Simulation summary

Within MS2, the (11-20) face of AlGaMgO4 (R3m) (7.9 Å thick film) (remark: doubtful: it includes the strain energy of another functional's geometry) is found to have a surface formation energy of 1.1 J m-2. Ga5InP6 (Cm) was studied in r2SCAN (remark: doubtful: it includes the strain energy of another functional's geometry), where its formation energy per atom equals -0.5 eV atom⁻¹. Within PBEsol, a neutral vacancy on the C sublattice (V(C)) in orthorhombic ditungsten carbide (periodic cell with 24 atoms) is found to have an average DOS within approximately ±0.4 eV of the Fermi level of 0.478 states/eV per atom. GdCo2Ni3 (Cmmm) was studied in r2SCAN (remark: not the ground state), where its average DOS within approximately ±0.4 eV of the Fermi level equals 0.778 states/eV per atom, its spin polarization near the Fermi level equals -59.25 % and its maximum local spin moment equals 6.683 Bohr magnetons. An isolated sheet of molybdomenite (lead selenite) (2 layers thick) was studied in r2SCAN, where its computed band gap equals 3.7 eV. When bulk PbSeO3 (P21/m) is measured, the band gap is 3.17 eV. Within PBEsol, a (100) surface slab of magnesium metagermanate (~11 Å thick, indexed on the ordered crystal's axes) is found to have an E_vac − E_CBM of 4.6 eV. Within PBEsol, Sn substituting for In (site 2 of 2) in ZnIn2Se4 (I-4) (under -1% of biaxial strain in the (001) plane, 1 in 10) is found to have a computed maximum bandgap in the neighbourhood of the Fermi energy of 0.667 eV and a computed gap between the highest occupied and lowest unoccupied levels of 0.000 eV. As measured, undoped ZnIn2Se4 (defect chalcopyrite, I-4) has a band gap of 1.82 eV (photoelectric). Within SevenNet-0 (machine-learned potential), the (110) face of InN2Y (P4/mmm) (9.6 Å thick film) is found to have a surface formation energy of 0.7 J m-2.